Calculated properties

| formula | space group | theory | remark | enthalpy of formation [eV per atom] |
|---|---|---|---|---|
| tetragonal ferrous telluride | - | rev-vdW-DF2 | - | 0.0 |
| In5GaSbAs5 | Cm | PBEsol+D3(BJ) | doubtful: it includes the strain energy of another functional's geometry | -0.1 |